First-principles data

Compound, Symmetry, Method, Result
Pb2SnGeS5, "Cmc2_1, No. 36", r2SCAN+rVV10, "plasma energy 0.44 eV; Fermi velocity v_F (rms) 2.21 ×10⁵ m/s; electrical resistivity times electron MFP 662 ×10⁻¹⁶ Ω m²; ω_p,min 0.34 eV; maximum Drude plasma frequency 0.53 eV; figure of merit ρλ along the optimal transport axis 477 ×10⁻¹⁶ Ω m²"
Ti3NiIr2GaAl2, Amm2, r²SCAN, "plasma energy 1.39 eV; Fermi velocity v_F (rms) 2.54 ×10⁵ m/s; electrical resistivity times electron MFP 66.2 ×10⁻¹⁶ Ω m²; ω_p,min 0.82 eV; maximum Drude plasma frequency 2.10 eV; figure of merit ρλ along the optimal transport axis 30.4 ×10⁻¹⁶ Ω m²"
MnIO2, R-3m, r2SCAN+U, "plasma energy 3.65 eV; Fermi velocity v_F (rms) 5.40 ×10⁵ m/s; electrical resistivity times electron MFP 20.8 ×10⁻¹⁶ Ω m²; ω_p,min 0.51 eV; maximum Drude plasma frequency 4.46 eV; figure of merit ρλ along the optimal transport axis 13.9 ×10⁻¹⁶ Ω m²"
Y3Ag2Zn9, "Immm, No. 71", r²SCAN, "plasma energy 3.88 eV; Fermi velocity v_F (rms) 4.98 ×10⁵ m/s; electrical resistivity times electron MFP 18.2 ×10⁻¹⁶ Ω m²; ω_p,min 3.28 eV; maximum Drude plasma frequency 4.64 eV; figure of merit ρλ along the optimal transport axis 13.7 ×10⁻¹⁶ Ω m²"
ScTaB4, "P6/mmm, No. 191", r²SCAN, "plasma energy 4.57 eV; Fermi velocity v_F (rms) 7.70 ×10⁵ m/s; electrical resistivity times electron MFP 19.0 ×10⁻¹⁶ Ω m²; ω_p,min 3.76 eV; maximum Drude plasma frequency 4.92 eV; figure of merit ρλ along the optimal transport axis 16.1 ×10⁻¹⁶ Ω m²"
Ta4Pd3Se12, "C2/m, No. 12", r2SCAN+rVV10, "plasma energy 1.88 eV; Fermi velocity v_F (rms) 2.93 ×10⁵ m/s; electrical resistivity times electron MFP 43.5 ×10⁻¹⁶ Ω m²; ω_p,min 0.50 eV; maximum Drude plasma frequency 2.79 eV; figure of merit ρλ along the optimal transport axis 21.5 ×10⁻¹⁶ Ω m²"
Ba2La2Bi2P, I4/mmm, r2SCAN+rVV10, "plasma energy 1.98 eV; Fermi velocity v_F (rms) 2.88 ×10⁵ m/s; electrical resistivity times electron MFP 40.5 ×10⁻¹⁶ Ω m²; ω_p,min 1.15 eV; maximum Drude plasma frequency 2.28 eV; figure of merit ρλ along the optimal transport axis 32.5 ×10⁻¹⁶ Ω m²"
Nb2Mn21B6, "Fm-3m, No. 225", r²SCAN, plasma energy 1.15 eV; Fermi velocity v_F (rms) 0.95 ×10⁵ m/s; electrical resistivity times electron MFP 39.4 ×10⁻¹⁶ Ω m²; spin polarisation of the current -12 %
Ca5PdAu2, "Pbam, No. 55", r²SCAN, "plasma energy 3.03 eV; Fermi velocity v_F (rms) 4.35 ×10⁵ m/s; electrical resistivity times electron MFP 24.5 ×10⁻¹⁶ Ω m²; ω_p,min 2.36 eV; maximum Drude plasma frequency 3.33 eV; figure of merit ρλ along the optimal transport axis 20.7 ×10⁻¹⁶ Ω m²"
In8Se, "I4/mmm, No. 139", r²SCAN, "plasma energy 5.72 eV; Fermi velocity v_F (rms) 8.58 ×10⁵ m/s; electrical resistivity times electron MFP 14.0 ×10⁻¹⁶ Ω m²; ω_p,min 5.44 eV; maximum Drude plasma frequency 6.24 eV; figure of merit ρλ along the optimal transport axis 11.8 ×10⁻¹⁶ Ω m²"
AlTa3S6, "P6_3/mcm, No. 193", r²SCAN, "plasma energy 0.43 eV; Fermi velocity v_F (rms) 2.06 ×10⁵ m/s; electrical resistivity times electron MFP 591 ×10⁻¹⁶ Ω m²; ω_p,min 0.39 eV; maximum Drude plasma frequency 0.49 eV; figure of merit ρλ along the optimal transport axis 464 ×10⁻¹⁶ Ω m²"
MnFeN2, "R3m, No. 160", r²SCAN, plasma energy 2.75 eV; Fermi velocity v_F (rms) 2.85 ×10⁵ m/s; electrical resistivity times electron MFP 19.8 ×10⁻¹⁶ Ω m²
ScCoNiSi2, I-4m2, r²SCAN, "plasma energy 4.98 eV; Fermi velocity v_F (rms) 5.59 ×10⁵ m/s; electrical resistivity times electron MFP 11.4 ×10⁻¹⁶ Ω m²; ω_p,min 4.35 eV; maximum Drude plasma frequency 6.03 eV; figure of merit ρλ along the optimal transport axis 7.98 ×10⁻¹⁶ Ω m²"
Mg4FeRh5, "P4/mmm, No. 123", r²SCAN, "plasma energy 5.78 eV; Fermi velocity v_F (rms) 7.29 ×10⁵ m/s; electrical resistivity times electron MFP 11.0 ×10⁻¹⁶ Ω m²; ω_p,min 4.08 eV; maximum Drude plasma frequency 6.47 eV; figure of merit ρλ along the optimal transport axis 8.66 ×10⁻¹⁶ Ω m²"
Sr5Si3H, "I4/mcm, No. 140", r²SCAN, "plasma energy 1.02 eV; Fermi velocity v_F (rms) 1.60 ×10⁵ m/s; electrical resistivity times electron MFP 81.7 ×10⁻¹⁶ Ω m²; ω_p,min 0.92 eV; maximum Drude plasma frequency 1.20 eV; figure of merit ρλ along the optimal transport axis 56.1 ×10⁻¹⁶ Ω m²"
BaCaAu2, "P6_3/mmc, No. 194", r²SCAN, "plasma energy 3.29 eV; Fermi velocity v_F (rms) 5.64 ×10⁵ m/s; electrical resistivity times electron MFP 26.3 ×10⁻¹⁶ Ω m²; ω_p,min 2.85 eV; maximum Drude plasma frequency 3.49 eV; figure of merit ρλ along the optimal transport axis 23.4 ×10⁻¹⁶ Ω m²"
ErMo2Al4, I4/mmm, r²SCAN, "plasma energy 3.58 eV; Fermi velocity v_F (rms) 4.43 ×10⁵ m/s; electrical resistivity times electron MFP 18.0 ×10⁻¹⁶ Ω m²; ω_p,min 3.39 eV; maximum Drude plasma frequency 3.67 eV; figure of merit ρλ along the optimal transport axis 16.1 ×10⁻¹⁶ Ω m²"
Ca2Pd2P, "Immm, No. 71", r²SCAN, "plasma energy 3.70 eV; Fermi velocity v_F (rms) 7.27 ×10⁵ m/s; electrical resistivity times electron MFP 27.8 ×10⁻¹⁶ Ω m²; ω_p,min 0.34 eV; maximum Drude plasma frequency 6.10 eV; figure of merit ρλ along the optimal transport axis 10.7 ×10⁻¹⁶ Ω m²"
RbAu4In2, "I4/mcm, No. 140", r²SCAN, "plasma energy 4.79 eV; Fermi velocity v_F (rms) 8.40 ×10⁵ m/s; electrical resistivity times electron MFP 19.4 ×10⁻¹⁶ Ω m²; ω_p,min 3.84 eV; maximum Drude plasma frequency 6.28 eV; figure of merit ρλ along the optimal transport axis 11.9 ×10⁻¹⁶ Ω m²"
InNb4O5F, "P4/mmm, No. 123", r²SCAN, "plasma energy 2.54 eV; Fermi velocity v_F (rms) 4.32 ×10⁵ m/s; electrical resistivity times electron MFP 36.0 ×10⁻¹⁶ Ω m²; ω_p,min 0.77 eV; maximum Drude plasma frequency 3.06 eV; figure of merit ρλ along the optimal transport axis 25.1 ×10⁻¹⁶ Ω m²"
CuSc2Se4, "Fd-3m, No. 227", r²SCAN, plasma energy 2.69 eV; Fermi velocity v_F (rms) 4.07 ×10⁵ m/s; electrical resistivity times electron MFP 29.2 ×10⁻¹⁶ Ω m²
La8Rh2C, "C2/m, No. 12", r²SCAN, "plasma energy 1.91 eV; Fermi velocity v_F (rms) 2.20 ×10⁵ m/s; electrical resistivity times electron MFP 32.0 ×10⁻¹⁶ Ω m²; ω_p,min 1.51 eV; maximum Drude plasma frequency 2.31 eV; figure of merit ρλ along the optimal transport axis 23.2 ×10⁻¹⁶ Ω m²"
Fe2HfIn, "Pmma, No. 51", r²SCAN, "plasma energy 2.71 eV; Fermi velocity v_F (rms) 3.00 ×10⁵ m/s; electrical resistivity times electron MFP 22.0 ×10⁻¹⁶ Ω m²; ω_p,min 1.20 eV; maximum Drude plasma frequency 3.33 eV; figure of merit ρλ along the optimal transport axis 15.2 ×10⁻¹⁶ Ω m²"
WNi3Rh4, "Pmma, No. 51", r²SCAN, "plasma energy 3.58 eV; Fermi velocity v_F (rms) 2.50 ×10⁵ m/s; electrical resistivity times electron MFP 10.7 ×10⁻¹⁶ Ω m²; ω_p,min 3.27 eV; maximum Drude plasma frequency 3.97 eV; figure of merit ρλ along the optimal transport axis 9.18 ×10⁻¹⁶ Ω m²"